{"compound": "ZrSi2-type HfSi2", "method": "Ziman's formula (on r²SCAN's electron-phonon coupling, with PBEsol's spin-orbit correction)", "phonon-limited TCR at room temperature [% per K]": 0.402}
{"compound": "HfVIr", "space_group": "#74", "method": "Ziman's formula (on r²SCAN's electron-phonon coupling, with PBEsol's spin-orbit correction)", "phonon-limited TCR at room temperature [% per K]": 0.371}
{"compound": "Hf3Pd4Ge4", "space_group": "#71", "method": "Ziman's formula (on r²SCAN's electron-phonon coupling, with PBEsol's spin-orbit correction)", "phonon-limited TCR at room temperature [% per K]": 0.353}
{"compound": "TaNb12In3", "space_group": "#202", "system": "spin-orbit: if heavy", "method": "Ziman's formula (on r²SCAN's electron-phonon coupling, with PBEsol's spin-orbit correction)", "phonon-limited TCR at room temperature [% per K]": 0.356}
{"compound": "ScHf3N4", "space_group": "#221", "method": "Ziman's formula (on r²SCAN's electron-phonon coupling, with PBEsol's spin-orbit correction)", "phonon-limited TCR at room temperature [% per K]": 0.430}
{"compound": "HfZrC", "space_group": "#74", "system": "spin-orbit: if heavy", "method": "Ziman's formula (on r²SCAN's electron-phonon coupling, with PBEsol's spin-orbit correction)", "phonon-limited TCR at room temperature [% per K]": 0.409}
{"compound": "TaNbC2", "space_group": "R-3m", "system": "spin-orbit: if heavy", "method": "Ziman's formula (on r²SCAN's electron-phonon coupling, with PBEsol's spin-orbit correction)", "phonon-limited TCR at room temperature [% per K]": 0.398}
{"compound": "Ni5Cu2Sb", "space_group": "#139", "method": "Ziman's formula (on r²SCAN's electron-phonon coupling, with PBEsol's spin-orbit correction)", "phonon-limited TCR at room temperature [% per K]": 0.367}
{"compound": "LuMg2Ir", "space_group": "#63", "method": "Ziman's formula (on r²SCAN's electron-phonon coupling, with PBEsol's spin-orbit correction)", "phonon-limited TCR at room temperature [% per K]": 0.353}
{"compound": "ScHfRh2", "space_group": "#225", "method": "Ziman's formula (on r²SCAN's electron-phonon coupling, with PBEsol's spin-orbit correction)", "phonon-limited TCR at room temperature [% per K]": 0.350}
{"compound": "V4W3Al", "space_group": "Im-3m", "system": "spin-orbit: if heavy", "method": "Ziman's formula (on r²SCAN's electron-phonon coupling, with PBEsol's spin-orbit correction)", "phonon-limited TCR at room temperature [% per K]": 0.390}
{"compound": "Sc3Te2Se2", "space_group": "#12", "method": "Ziman's formula (on r²SCAN's electron-phonon coupling, with PBEsol's spin-orbit correction)", "phonon-limited TCR at room temperature [% per K]": 0.365}
{"compound": "Hf2ZrSb", "space_group": "P42/mmc", "system": "spin-orbit: if heavy", "method": "Ziman's formula (on r²SCAN's electron-phonon coupling, with PBEsol's spin-orbit correction)", "phonon-limited TCR at room temperature [% per K]": 0.345}
{"compound": "Ca2ScPt7P3", "space_group": "I-4m2", "method": "Ziman's formula (on r²SCAN's electron-phonon coupling, with PBEsol's spin-orbit correction)", "phonon-limited TCR at room temperature [% per K]": 0.367}
{"compound": "Zr2PtSi2", "space_group": "#12", "system": "spin-orbit: if heavy", "method": "Ziman's formula (on r²SCAN's electron-phonon coupling, with PBEsol's spin-orbit correction)", "phonon-limited TCR at room temperature [% per K]": 0.368}
{"compound": "BaTa7O9", "space_group": "P4/mmm", "method": "Ziman's formula (on r²SCAN's electron-phonon coupling, with PBEsol's spin-orbit correction)", "phonon-limited TCR at room temperature [% per K]": 0.397}